tantalum hydride TaH₂ (Fm-3m, #225), (111) surface, t_film = 10.4 Å; DFT-PBEsol; E_surf: 1.30 J m⁻²
Mg2TaN3 (C2/m), (010) surface, 9.2 Å film; optPBE-vdW; E_surf: 3.09 J m⁻²